DFT results

the Si-doped Σ17(530)[001] symmetric tilt grain boundary in bcc W (interstitial impurity, 1.14 impurity atoms per nm²) was studied in PBEsol + SOC + Landauer transport (remark: the same calculation in r2SCAN missed its lab check on pure metals' clean boundaries; may not be converged), where its increase in resistance-area product over the clean boundary equals -0.030 fΩ m², its resistance–area product (RA) equals 1.59 fΩ m², its average electron reflection coefficient equals 55.5 % and its areal Landauer conductance equals 0.3479 ×10¹⁵ S/m².

W at the Σ9 (114)[11̄0] symmetric tilt boundary in face-centred cubic Ir (dopant on Ir site, 0.8 dopant atoms/nm²) was studied in PBEsol + Landauer transport (remark: the same calculation in r2SCAN missed its lab check on pure metals' clean boundaries; a lower structure may exist; may not be converged), where its increase in resistance-area product over the clean boundary equals 0.046 fΩ m², its resistance–area product (RA) equals 0.589 fΩ m², its average electron reflection coefficient equals 54.8 % and its areal Landauer conductance equals 0.9312 ×10¹⁵ S/m².